Simulation summary

With DFT (r2SCAN), we obtain for Co3FeY2 in P6_3/mmc a reflectance (450 nm) of 54 %, a reflectance (550 nm) of 54 %, a reflectance (633 nm) of 59 % and a reflectance (650 nm) of 59 %.